Simulation summary

formula; system; method; remark; result
zircon-type ZrSiO4; interstitial zinc (Zn_i); G0W0@r2SCAN + r2SCAN relaxation energies; "a lower state may be missing; a charge may not be stable; the host's gap may be too narrow; not converged with the cell's size; not checked against measurements"; "(2+/+) double donor level above the valence band 5.68 eV; (+/0) donor level above the valence band 5.46 eV"
amorphous oxide of Ga and Zn in the atomic ratio 2:1; O vacancy holding two H (charge +2); r²SCAN; "not checked against measurements; a learned potential made the glass; with the core hole its sign may differ; some sites include a lasting rearrangement of the glass"; 1σ spread over 8 sites of the initial-state O 1s core-level shift, site-averaged over non-hydroxyl O atoms within 4 Å of the defect, relative to those atoms without the defect 0.10 eV
Si–Ge oxidation by HO2⁻(aq) in SiGe modeled as the SiF3-Ge(SiH3)3 cluster; 3 further explicit waters, etchant at 1 mol/L, multistep oxidation; r2SCAN-D4/SMD//B3LYP-D4; this method missed its lab check; "Gibbs energy change ΔG for forming the prereaction complex from the separated reactants at 25 °C 18.1 kJ/mol; ΔG(INT) vs. separated reactants (adduct, 25 °C) -64.0 kJ/mol; Gibbs free energy of TS2 (Ge–O bond formation, Si–Ge and O–O bond cleavage, H transfer) relative to the separated reactants at 25 °C -68.8 kJ/mol; ΔG of the product complex vs. separated reactants (25 °C) -497.8 kJ/mol"
one F atom replacing one O atom in amorphous In-Zn oxide (In:Zn atomic ratio 1:3); -; HSE06 (relaxed in HSE06); "a learned potential made the glass; not checked against measurements; a lower hop is often missed; one hop doesn't show how mobile it is"; standard deviation over sites of the lowest single-hop barrier for F migration, charge +1 0.49 eV